Calculated properties

* AlAs₆In₅ (space group C2, monoclinic), Ga_Al, substituted fraction x = 1/4: HSE06 calculated largest energy gap near the Fermi level 0.720 eV, calculated highest occupied to lowest unoccupied eigenvalue gap 0.720 eV
* perovskite calcium titanium trioxide (space group Pnma, orthorhombic), (001) facet, 10.7-Å-thick slab: HSEsol ionization potential 7.2 eV